{"compound": "amorphous SiO₂ surface bearing 4.1 OH groups per nm²", "system": "reaction [C4H10O2Si]H* + MoCl5 → [C4H10O2Si]MoCl4* + HCl at a full inhibitor layer of butyltrihydroxysilane (bound by Si(nBu)(OH)3 + H* → SiC4H11O2* + H2O; 2.8 per nm²), cell footprint 1.45 nm²", "method": "r2SCAN+rVV10", "remark": "not checked against measurements; one patch of a glass that a learned potential made; the slab has a lower form", "adsorbed-product state energy with respect to the isolated reactants [eV]": -0.56}
{"compound": "surface step MoO₂I₂* + Al* → MoO₂I* + AlI* on the (110) face of molybdenum", "method": "RPBE//rev-vdW-DF2", "remark": "this method puts whole depositions too far uphill; a bond is so stretched that an adsorbate may be little more than its pieces", "ΔE_rxn (species adsorbed separately) [eV]": 0.09}
{"compound": "Ru(0001) with 8.9×10¹⁴ cm⁻² O adsorbed on the terrace", "system": "etch step *RuO + *O → RuO2(g) (the Ru is an adatom, and takes O from the terrace), simulation cell with a 1.01 nm² cross-section parallel to the surface", "method": "r2SCAN+rVV10", "remark": "not checked against measurements; a structure isn't fully relaxed; its electronic state is in doubt; the open-shell product is less sure", "overall reaction energy to the desorbed products [eV]": 3.98, "desorption energy (E_des) of the gas-phase product [eV]": 4.27, "desorption energy of the gaseous product from its lowest adsorbed form found [eV]": 4.50}
{"compound": "CH₂CH(a) → CH₂C(a) + H(a) on the Rh(111) facet", "method": "optB88-vdW//rev-vdW-DF2", "remark": "not checked against measurements", "ΔE_rxn (species adsorbed separately) [eV]": -0.44}
{"compound": "amorphous Si₃N₄, surface groups: 4.3 NH₂/nm² + 4.3 NH/nm²", "system": "reaction N-H* + HfCp(NMe2)3 → N-Hf(C5H5)(NMe2)2* + HNMe2 (HfCp(NMe2)3 = (cyclopentadienyl)tris(dimethylamido)hafnium) at a full inhibitor layer of acetylacetone (enol) (bound by Hacac + NH2* → C5H7O2* + NH3; 3.4 per nm²), less one molecule per cell,, cell footprint 1.16 nm²", "method": "HSE06-D3(BJ)//r2SCAN+rVV10", "remark": "not checked against measurements; its edge-sharing tetrahedra may be unusually reactive; one patch of a glass that a learned potential made; the slab has a lower form", "ΔEr for non-interacting reactants going to non-interacting products [eV]": 0.67}
{"compound": "reaction Ti(N(CH3)2)3(Cp)* → Ti(cyclo[CCHCHCHCH])(N(CH3)2)3* + H* on Si-terminated TiSi(210) (axes b < c < a)", "method": "rev-vdW-DF2", "remark": "this method puts whole depositions too far uphill", "ΔE_rxn (species adsorbed separately) [eV]": -1.15}
{"compound": "AlH(CH₃)₂F* + TiF₃* → Al(CH₃)₂F* + TiHF₃* on Al₃Ti(110) (Al termination)", "method": "rev-vdW-DF2", "remark": "this method puts whole depositions too far uphill", "ΔE_rxn (species adsorbed separately) [eV]": -0.57}
{"compound": "bare W(110)", "system": "reaction [S]* + Ru(tmm)(CO)3 → [S]Ru(tmm)(CO)2* + CO (Ru(tmm)(CO)3 = tricarbonyl(trimethylenemethane)ruthenium) at a full inhibitor layer of butanethiol (bound by BuSH → C4H9* + S* + ½ H2; 2.7 per nm²), less one molecule per cell,, 1.48 nm² cell", "method": "r2SCAN+rVV10", "remark": "not checked against measurements; other bonds change too", "adsorbed-product state energy with respect to the isolated reactants [eV]": -2.52}
{"compound": "reaction C2H6* → 2 CH3* on Ni-terminated δ-Ni2Si(100) (axes b < a < c)", "method": "RPBE//rev-vdW-DF2", "remark": "not checked against measurements", "ΔE_rxn (species adsorbed separately) [eV]": 0.56}
{"compound": "NH₃(ads) → NH₂(ads) + H(ads) on tetragonal MoSi₂(110) (Mo/Si termination)", "method": "RPBE//rev-vdW-DF2", "remark": "not checked against measurements", "ΔE_rxn (species adsorbed separately) [eV]": 0.26}
{"compound": "IrO₃(a) → IrO₂(a) + O(a) on the Ir(211) facet", "method": "r2SCAN+rVV10//rev-vdW-DF2", "remark": "this method puts whole depositions too far uphill", "ΔE_rxn (species adsorbed separately) [eV]": -1.52}
{"compound": "Si(100)-(2×1) with two Cl per dimer, one on each dimer atom", "system": "reaction Cl* + B2H6 → H* + B2H5Cl, cell footprint 1.18 nm²", "method": "HSE06-D3(BJ)//r2SCAN+rVV10", "remark": "not checked against measurements", "adsorbed-product state energy with respect to the isolated reactants [eV]": 0.01, "ΔEr for non-interacting reactants going to non-interacting products [eV]": 0.32, "product desorption energy [eV]": 0.31}
{"compound": "the reaction CH3NH2* → CH2NH2* + H* on Si-terminated IrSi(011) (axes b < a < c)", "method": "RPBE//rev-vdW-DF2", "remark": "not checked against measurements", "ΔE_rxn (species adsorbed separately) [eV]": 0.63}